r2SCAN+SOC gives Mo5Ag2 [I4/mmm] a N(E) within ~0.4 eV of E$_{F}$ of 0.784 states/eV per atom.

r2SCAN meta-GGA gives InPd$_{2}$Np$_{2}$ [P4/mbm, no. 127] (remark: not the ground state; doubtful: the cells may be in different spin or electronic states, so their differences needn't come from the stated change) a N(E) within ~0.4 eV of E$_{F}$ of 0.991 states/eV per atom and a DOS spin polarization near E$_{F}$ of 45.30 %.

HSE06 hybrid DFT predicts that Al substituting for B in CaNi4B [P6/mmm] (1 in 6) has a N(E) within ~0.4 eV of E$_{F}$ of 0.371 states/eV per atom.

DFT (PBEsol) gives substitutional indium on the magnesium site (8-fold site) in GaAg$_{3}$Mg$_{4}$ [P4/mmm, no. 123] (site fraction 1/16) (remark: doubtful) a N(E) within ~0.4 eV of E$_{F}$ of 0.324 states/eV per atom.